Simulation summary

the iron cobalt silicide Fe₈Co₂Si (C2/m) was studied in r2SCAN, where its density equals 7.80 g/cm^3, its formation energy ΔEcp relative to the most competing phases equals 53 meV per atom, its cohesive energy equals 4.80 eV/atom and its density of states at the Fermi energy equals 0.46 per eV per atom.
Within r2SCAN, ScCu4Sn (F-43m) is found to have a density of 7.95 g/cm^3, a formation energy ΔEcp relative to the most competing phases of 98 meV per atom, a cohesive energy of 4.02 eV/atom and a density of states at the Fermi energy of 0.64 per eV per atom.
Within r2SCAN+U, the uranium molybdenum oxide UMoO₅ (Pcca) is found to have a density of 7.04 g/cm^3 and a formation energy ΔEcp relative to the most competing phases of -16 meV per atom.
La₅Ag₃ intermetallic (P4/mmm) was studied in r2SCAN, where its density equals 6.90 g/cm^3, its formation energy ΔEcp relative to the most competing phases equals 5 meV per atom, its cohesive energy equals 3.73 eV/atom and its density of states at the Fermi energy equals 0.99 per eV per atom.
the lithium magnesium hydride Li₂MgH₄ (Pbam) was studied in r2SCAN+rVV10, where its density equals 1.07 g/cm^3, its formation energy ΔEcp relative to the most competing phases equals 21 meV per atom and its cohesive energy equals 2.43 eV/atom.
Within r2SCAN+rVV10, the strontium lead manganese sulfide SrPbMnS₄ (Fdd2) is found to have a density of 4.46 g/cm^3, a formation energy ΔEcp relative to the most competing phases of 171 meV per atom and a cohesive energy of 4.05 eV/atom.
Within r2SCAN, the lanthanum lutetium oxide LaLuO₃ (Pnma) is found to have a density of 8.21 g/cm^3, a formation energy ΔEcp relative to the most competing phases of -12 meV per atom and a cohesive energy of 7.14 eV/atom.
Within r2SCAN+U, Ti2VO5 (Cmcm) is found to have a density of 4.05 g/cm^3, a formation energy ΔEcp relative to the most competing phases of 31 meV per atom and a density of states at the Fermi energy of 0.13 per eV per atom.
Within r2SCAN, the silver nickel scandium oxide Ag₃Ni₄ScO₁₂ (Im-3) is found to have a density of 6.81 g/cm^3, a formation energy ΔEcp relative to the most competing phases of 83 meV per atom, a cohesive energy of 4.30 eV/atom and a density of states at the Fermi energy of 0.15 per eV per atom.
Within r2SCAN, the tin vanadium oxide SnVO₄ (Cmmm) is found to have a density of 5.92 g/cm^3, a formation energy ΔEcp relative to the most competing phases of 35 meV per atom and a cohesive energy of 5.40 eV/atom.
Within r2SCAN, Cr₃AsN (I4/mcm) is found to have a density of 6.83 g/cm^3, a formation energy ΔEcp relative to the most competing phases of 137 meV per atom, a cohesive energy of 3.99 eV/atom and a density of states at the Fermi energy of 0.53 per eV per atom.
θ-Al₂O₃ was studied in r2SCAN, where its density equals 3.62 g/cm^3, its formation energy ΔEcp relative to the most competing phases equals 21 meV per atom and its cohesive energy equals 6.43 eV/atom. In the lab, Al2O3 (C2/m) shows a density of 3600 kg/m³ (θ, approximate value). In the lab, Al2O3 (phase not stated) shows a cohesive energy of 6.3883 eV per atom (atomization enthalpy from thermochemical formation enthalpies).
the chromium aluminum carbide Cr₅Al₂C₃ (R-3m) was studied in r2SCAN, where its density equals 5.36 g/cm^3, its formation energy ΔEcp relative to the most competing phases equals 18 meV per atom, its cohesive energy equals 4.83 eV/atom and its density of states at the Fermi energy equals 0.49 per eV per atom.
Within r2SCAN, the uranium niobium carbide UNbC₂ (R-3m) is found to have a density of 11.30 g/cm^3, a formation energy ΔEcp relative to the most competing phases of -72 meV per atom, a cohesive energy of 7.33 eV/atom and a density of states at the Fermi energy of 0.73 per eV per atom.
half-Heusler NaCdAs was studied in r2SCAN, where its density equals 4.97 g/cm^3, its formation energy ΔEcp relative to the most competing phases equals 28 meV per atom and its cohesive energy equals 2.15 eV/atom.
Within r2SCAN+rVV10, the tin selenide Sn₅Se₆ (C2/m) is found to have a density of 5.92 g/cm^3, a formation energy ΔEcp relative to the most competing phases of 44 meV per atom, a cohesive energy of 3.45 eV/atom and a density of states at the Fermi energy of 0.34 per eV per atom.